Formula & Space group & Theory & Result \\
\hline
MnTiO4 & I-4m2 & r2SCAN+U & average volume of manganese atoms by Bader partitioning 6.7 Å³; average volume of titanium atoms by Bader partitioning 6.8 Å³; average volume of oxygen atoms by Bader partitioning 13.0 Å³ \\
SrZn2As2 & Pnma & r²SCAN & convex hull distance ΔE_hull 29 meV/atom; E_coh 2.88 eV/atom; density 5.57 g/cm^3 \\